Calculated properties

bare Ru(0001), reaction Ru(acac)3 → C15H20O6Ru* + H* (by C-H scission; Ru(acac)3 = tris(acetylacetonato)ruthenium) at a full inhibitor layer of acetic acid (bound by AcOH → C2H3O2* + ½ H2; 7.6 per nm²), 1.57 nm² cell by rev-vdW-DF2//r2SCAN+rVV10 (remark: not checked against measurements; a higher saddle may lie on the way; the inhibitors move aside, over an unknown barrier) -> E_TS − E(separated reactants) 2.36 eV, activation barrier from the adsorbed state 2.93 eV, transition-state energy difference between the inhibited and uninhibited surfaces (inhibited − uninhibited, each at its best site) 5.25 eV
bare W(110), reaction [C4H9S]* + Hf(MeCp)2Me(OMe) → Me* + [C4H9S]Hf(MeCp)2(OMe) (Hf(MeCp)2Me(OMe) = methoxo(methyl)bis(methylcyclopentadienyl)hafnium) at a full inhibitor layer of butanethiol (bound by BuSH → C4H9S* + ½ H2; 6.1 per nm²), 1.48 nm² cell by rev-vdW-DF2//r2SCAN+rVV10 (remark: not checked against measurements; an inhibitor lifts off the surface, over an unknown barrier; from a constrained structure, not a true saddle) -> E_TS − E(separated reactants) 8.55 eV, activation barrier from the adsorbed state 9.04 eV
methylated amorphous SiO2 with 2.8 Si-CH3/nm² and 1.4 OH/nm² (model of SiOCH), reaction O-H* + Mn(iPr-amd)2 → O-Mn(iPr-amd)* + HiPr-amd (Mn(iPr-amd)2 = bis(N,N'-diisopropylacetamidinato)manganese) at a full inhibitor layer of (dimethylamino)trimethylsilane (bound by SiMe3(NMe2) + H* → SiC3H9* + C2H7N; 0.7 per nm²), slab cell with a surface area of 1.45 nm² by rev-vdW-DF2//r2SCAN+rVV10 (remark: not checked against measurements; from a constrained structure, not a true saddle; one patch of a glass that a learned potential made; the slab may have a lower form) -> E_TS − E(separated reactants) -0.52 eV, activation barrier from the adsorbed state 0.39 eV
amorphous HfO2 with 6.7 OH per 100 Å² of surface, reaction O-H* + HfCp(NMe2)3 → O-Hf(C5H5)(NMe2)2* + HNMe2 (HfCp(NMe2)3 = (cyclopentadienyl)tris(dimethylamido)hafnium) at a full inhibitor layer of octylphosphonic acid (bound by OctPO3H2 + OH* → PC8H17O3* + H* + H2O; 5.0 per nm²), slab cell with a surface area of 1.19 nm² by optB88-vdW//r2SCAN+rVV10 (remark: not checked against measurements; a structure isn't fully relaxed; from a constrained structure, not a true saddle; one patch of a glass that a learned potential made; the reference layer relaxed to a lower form) -> E_TS − E(separated reactants) 17.76 eV, activation barrier from the adsorbed state 18.63 eV, transition-state energy difference between the inhibited and uninhibited surfaces (inhibited − uninhibited, each at its best site) 19.49 eV